DFT results

one N atom on freestanding h-BN monolayer with a 4-atom nanopore (one B and its 3 nearest neighbours missing) / r²SCAN+rVV10 (remark: bonds of the sheet break open; only between two bound sites, not for getting free; leaving the opening costs more; changing places with one of the sheet's atoms may be far easier) / zero-point correction to the barrier for crossing the sheet from where the species lands -0.01 eV
one N guest atom on a free-standing graphene sheet with a one-ring, six-atom pore whose 6 pore-edge carbons each hold one H / r²SCAN+rVV10 (remark: bonds of the sheet break open) / zero-point correction to the barrier for crossing the sheet from where the species lands -0.01 eV